DFT results

formula & space group & case & functional & remark & surface energy σ [J/m^2] \\
\hline
rhombohedral MgAlSbSe (11-20) & R3m, #160 & - & r2SCAN+rVV10 & - & 0.67 \\
Zn5In2Sn5N12 & Pc & (011) surface & r2SCAN+rVV10 & may be polar & 1.95 \\
monoclinic strontium tin selenide (SrSnSe2) & P21/c, #14 & (001)-oriented surface & r2SCAN+rVV10 & - & 0.48 \\
monoclinic Zn8(NH2)3(OH)2F11 (10-1) & Pm, #6 & - & r2SCAN meta-GGA & - & 0.34 \\
NaB13C2 & Imma & (011) surface & r2SCAN meta-GGA & - & 3.13 \\
tetragonal magnesium gallium telluride (Mg29Ga2Te32) & P-42m, #111 & (101)-oriented surface & r2SCAN+rVV10 & may be polar & 0.48 \\
trigonal nickel copper antimonide (NiCuSb2) & P-3m1, #164 & (01-11)-oriented surface, non-spin-polarized & r2SCAN meta-GGA & - & 0.80 \\
monoclinic intermetallic Pd5Pb3 (10-1) & P2/c, #13 & - & r2SCAN meta-GGA & perhaps lowered by a distortion & 0.88 \\